Computed values

Compound & Symmetry & System & Theory & Remark & Result \\
\hline
Zr4AlC2Sb & P-6m2 & - & SOGGA & - & density of electronic states g(E) within roughly 0.2 eV on either side of the Fermi level 0.377 states/eV per atom \\
Sc4C2F & R-3m & (11-20) surface, 6.6 Å film & HSE06 & - & density of electronic states g(E) within roughly 0.2 eV on either side of the Fermi level 0.374 states/eV per atom \\
TiCo$_{3}$ & - & (0001)-oriented slab, thickness ~8 Å, Pt replacing the outermost Ti atoms & WC & - & density of electronic states g(E) within roughly 0.2 eV on either side of the Fermi level 1.115 states/eV per atom; spin polarisation near the Fermi level -54.08 %; maximum spin magnetic moment on a single atom 1.506 Bohr magnetons \\
orthorhombic Au$_{3}$CuIn (100) surface & Pmmn & t$_{film}$ = 8.3 Å & r2SCAN+SOC & doubtful & density of electronic states g(E) within roughly 0.2 eV on either side of the Fermi level 0.358 states/eV per atom \\
cubic AuSnBi (110) surface & F$\bar{4}$3m & t$_{film}$ = 9.7 Å & HSE06 & doubtful & density of electronic states g(E) within roughly 0.2 eV on either side of the Fermi level 0.374 states/eV per atom \\
La$_{2}$Pd$_{6}$Al & - & (10$\bar{1}$0)-oriented slab, ~10 Å thick, indexed on the ordered crystal's axes & PBEsol+SOC & - & density of electronic states g(E) within roughly 0.2 eV on either side of the Fermi level 0.436 states/eV per atom \\
Ta$_{2}$W$_{3}$Mo$_{2}$ & - & (10$\bar{1}$1)-oriented slab, thickness ≈ 11 Å, indices referred to the ordered cell, Nb substituted for the outermost Ta & vdW-DF3-opt1 & - & density of electronic states g(E) within roughly 0.2 eV on either side of the Fermi level 0.735 states/eV per atom \\
orthorhombic Hf$_{2}$TaGe$_{6}$ (001) surface & C222 & t$_{film}$ = 6.9 Å & HSE03 & doubtful & density of electronic states g(E) within roughly 0.2 eV on either side of the Fermi level 0.524 states/eV per atom \\
monoclinic Sn$_{3}$Ge$_{2}$Si & Cm & - & mBEEF & - & density of electronic states g(E) within roughly 0.2 eV on either side of the Fermi level 0.005 states/eV per atom \\
orthorhombic Au$_{2}$CuSn$_{3}$ (110) surface & Cmcm & t$_{film}$ = 8.3 Å & SG4 & - & density of electronic states g(E) within roughly 0.2 eV on either side of the Fermi level 0.442 states/eV per atom \\
rhombohedral Pt$_{3}$B$_{2}$ (10$\bar{1}$0) surface & R$\bar{3}$c & t$_{film}$ = 6.8 Å & MGGAC & - & density of electronic states g(E) within roughly 0.2 eV on either side of the Fermi level 0.382 states/eV per atom \\
MnNi5 & Cmmm & (010) surface, 20.9 Å film & r2SCAN & - & density of electronic states g(E) within roughly 0.2 eV on either side of the Fermi level 0.738 states/eV per atom; spin polarisation near the Fermi level -63.75 %; maximum spin magnetic moment on a single atom 3.612 Bohr magnetons \\
trigonal VHfNbC$_{3}$ (11$\bar{2}$0) surface & P3m1 & t$_{film}$ = 7.8 Å & PBEsol & - & density of electronic states g(E) within roughly 0.2 eV on either side of the Fermi level 0.402 states/eV per atom \\
hexagonal YbPdPb (10$\bar{1}$0) surface & P$\bar{6}$2m & t$_{film}$ = 20.3 Å & r2SCAN & doubtful & density of electronic states g(E) within roughly 0.2 eV on either side of the Fermi level 3.375 states/eV per atom \\
HgTl & - & (110)-oriented slab, thickness ~11 Å, Mg replacing the outermost Hg atoms & PBEsol & doubtful & density of electronic states g(E) within roughly 0.2 eV on either side of the Fermi level 0.472 states/eV per atom \\
hexagonal CoSn$_{8}$ & P$\bar{6}$2m & - & r2SCAN+rVV10 & - & density of electronic states g(E) within roughly 0.2 eV on either side of the Fermi level 0.508 states/eV per atom \\